| crystal | space group | system | theory | result |
|---|---|---|---|---|
| Mn3SnC | Pm-3m, #221 | - | r2SCAN | volume 13.7 Å³ per atom |
| ScPdGe | P-62m | - | PBEsol | logarithmic mean energy of the phonons that couple 13.4 meV; London penetration depth without defects 67 nm; coherence length without defects 202 nm; spread of the superconducting gap over the Fermi surface 33 %; product of λ and the phonons' mean square energy 157 meV² |
| Cs2HfO3 | Cmcm, #63 | - | HSE06 | calculated band gap 5.43 eV |
| CaMo6Se8 | R-3, #148 | - | r²SCAN+rVV10, from the Fermi surface | mean plasma frequency 1.10 eV |
| dirubidium disulfide | P-62m, #189 | - | HSE06 | calculated least direct gap 2.83 eV |
| AgGaGeO4 | R3c, #161 | - | r2SCAN | density 3.76 g/cm³; energy above competing phases 116 meV/atom; cohesive energy 4.47 eV/atom |
| HgZn4Se5 | R3m, #160 | - | AMSET without the carriers' screening of phonons (r²SCAN's bands fitted to HSE06's, with spin-orbit coupling) | mobility of holes at 600 K by AMSET 12 cm²/(V s); peak power factor with holes at 600 K by AMSET 2.7 μW/(cm K²); Seebeck coefficient with 10¹⁹ holes per cm³ at 600 K by AMSET 310 μV/K; peak figure of merit with holes at 600 K for an assumed lattice 0.12; mobility of holes at 600 K by AMSET along the second-best axis 18 cm²/(V s); rate at which polar phonons scatter holes in the pure crystal at 600 K 183.8 per ps |
| Tm2Hg | I4/mmm, #139 | - | r²SCAN, with independent particles | film's extinction coefficient k at 365 nm 2.74; film's refractive index n at 365 nm 1.98 |
| Co3Ni5 | Cmmm | - | r2SCAN | formation energy 0.00 eV per atom |
| LiBaScS3 | Cmcm, #63 | - | r2SCAN | density 3.63 g/cm³; energy above competing phases 3 meV/atom; cohesive energy 4.91 eV/atom |
| Y4Zr3O12 | P1, #1 | - | r2SCAN | density 5.48 g/cm³; energy above competing phases 7 meV/atom; cohesive energy 7.40 eV/atom |
| Cr6O11 | P-1, #2 | - | Boltzmann equation in r²SCAN+U | share of the lattice thermal conductivity that is tunnelling between modes at 300 K by the Boltzmann equation in r2SCAN+U 3.00 %; mean width of the phonons, as a share of their frequency, at 300 K by the Boltzmann equation in r2SCAN+U 0.70 % |
| Cd3InAlO6 | R3m, #160 | temperature: 300 | HSE06 | lattice thermal conductivity in its best direction at 300 K by the Boltzmann equation in HSE06 9.68 W/(m K); mean lattice thermal conductivity with one isotope of each element at 300 K by the Boltzmann equation in HSE06 7.68 W/(m K); share of the heat-carrying phonons' scattering that is by four-phonon collisions at 300 K by the Boltzmann equation in HSE06 10.9 %; free path beyond which half of the heat is carried at 300 K by the Boltzmann equation in HSE06 28.4 nm; lattice thermal conductivity along a at 300 K by the Boltzmann equation in HSE06 9.68 W/(m K); lattice thermal conductivity along b at 300 K by the Boltzmann equation in HSE06 9.68 W/(m K) |
| AgZn2AlO4 | I-42m, #121 | temperature: 300 | HSE06 | lattice thermal conductivity in its best direction at 300 K by the Boltzmann equation in HSE06 6.17 W/(m K); mean lattice thermal conductivity with one isotope of each element at 300 K by the Boltzmann equation in HSE06 5.95 W/(m K); share of the heat-carrying phonons' scattering that is by four-phonon collisions at 300 K by the Boltzmann equation in HSE06 20.4 %; free path beyond which half of the heat is carried at 300 K by the Boltzmann equation in HSE06 38.9 nm; lattice thermal conductivity along a at 300 K by the Boltzmann equation in HSE06 6.17 W/(m K); lattice thermal conductivity along b at 300 K by the Boltzmann equation in HSE06 6.17 W/(m K) |
| Li2ZnS2 | P3m1, #156 | - | r²SCAN+rVV10 | density 2.93 g/cm³; energy above competing phases 40 meV/atom; cohesive energy 3.47 eV/atom |
| Ti5N2 | C2/c | - | r2SCAN | formation energy -1.23 eV per atom |
| YAlO3 | Pnma | - | r2SCAN | lattice thermal conductivity in its best direction at 300 K by the Boltzmann equation in r2SCAN 12.27 W/(m K) |
| TaNb3V4O20 | Pm, #6 | - | r2SCAN | electronic permittivity by r2SCAN 4.71 |
| molybdenum mononitride (10-11) surface | P6_3/mmc, #194 | - | r2SCAN | surface energy 2.14 J/m² |
| BaAuZn2Ge | I4mm, #107 | - | r2SCAN | shear modulus 31 GPa; Young's modulus 79 GPa |
| Ca8Fe3N8 | C2/m | - | r2SCAN | formation energy -0.92 eV per atom |
| Ag2CuMnO4 | C2/m, #12 | - | r²SCAN+U | formation energy -1.03 eV per atom |
| gamma-CsPbI3 | Pnma | - | r²SCAN+rVV10 with the gap of HSE06, with independent particles | film's extinction coefficient k at 248 nm 0.98; film's refractive index n at 248 nm 1.56 |
| RaY2O2 | I4/mmm | - | r²SCAN+rVV10 | bulk modulus 34 GPa |